Y3Pt2Ge4 (C2/m) by r2SCAN -> imaginary part of the interband dielectric function at 0.5 eV 52, imaginary part of the interband dielectric function at 0.75 eV 40, imaginary part of the interband dielectric function at 1 eV 30, imaginary part of the interband dielectric function at 1.25 eV 22, imaginary part of the interband dielectric function at 1.5 eV 18, imaginary part of the interband dielectric function at 2 eV 16
SrPdSnSb (Cmcm), antimony-121 Mössbauer spectra by r2SCAN+rVV10 -> Sb isomer shift relative to InSb -0.48 mm/s, eQV_zz(Sb) -11.91 mm/s, V_zz at the Sb nucleus 27.2 ×10²¹ V/m², antimony electric field gradient (EFG) asymmetry parameter 0.84
RbMo(SO4)2 (P-3) by r2SCAN+U -> energy above the ground-state hull 0.0 meV/atom, ρ 3.50 g/cm^3
Ca2Pt3Ga (R-3m) by r2SCAN -> imaginary part of the interband dielectric function at 0.5 eV 54, imaginary part of the interband dielectric function at 0.75 eV 82, imaginary part of the interband dielectric function at 1 eV 44, imaginary part of the interband dielectric function at 1.25 eV 27, imaginary part of the interband dielectric function at 1.5 eV 27, imaginary part of the interband dielectric function at 2 eV 19
CuScOS (R-3m) by r2SCAN shifted to the HSE06 gap -> long-wavelength refractive index 2.66, high-frequency relative permittivity 7.09, n at 589 nm 2.88, long-wavelength birefringence 0.154, optical birefringence at 589 nm 0.185, direct-transition absorption onset at α = 1 × 10⁴ cm⁻¹ 2.83 eV
LiTl2SnBr5 (Cmc21) by r2SCAN+rVV10 shifted to the HSE06 gap -> direct-transition absorption onset at α = 1 × 10⁴ cm⁻¹ 3.08 eV, computed absorption onset relative to the band gap 0.22 eV, direct-transition absorption onset at α = 10 × 10⁴ cm⁻¹ 3.71 eV, α at 589 nm (direct transitions only) 0.00 per μm, theoretical maximum power conversion efficiency of a 0.5 μm thick solar cell from direct absorption 3.1 %
K3Bi2ScTe6 (C2/m) by r2SCAN+rVV10 -> V_zz at the Bi nucleus -1.79 ×10²¹ V/m², bismuth electric field gradient (EFG) asymmetry parameter 0.12, modulus of the bismuth nuclear quadrupole coupling e²Qq/h 18.2 MHz, position of the highest-frequency peak in the bismuth NQR spectrum 3.04 MHz, V_zz at the Sc nucleus 0.34 ×10²¹ V/m², scandium electric field gradient (EFG) asymmetry parameter 0.50
orthorhombic perovskite SrSnO3 (Pnma) by r2SCAN shifted to the HSE06 gap -> long-wavelength refractive index 1.93, high-frequency relative permittivity 3.71, n at 589 nm 1.96, long-wavelength birefringence 0.011, optical birefringence at 589 nm 0.011, Abbe coefficient 32